{"compound": "C14H12CdN4O5S2", "space_group": "C2/c", "method": "r2SCAN+rVV10", "ΔE_f [eV per atom]": -0.30}